| compound | space group | system | theory | remark | direct multiphonon capture cross-section at 300 K (hole capture at charge +4) [cm²] |
|---|---|---|---|---|---|
| wurtzite GaN | P63mc | interstitial Ta, net spin 0 μB at charge +5 and 1 μB at charge +4 | HISS + one-dimensional multiphonon theory with HSE06 coupling | the same atoms are lower as another defect; an unsure charge correction; other routes probably dominate; the repulsion is overstated; such values missed their lab check badly, and real capture can be far faster | 4.9e-24 |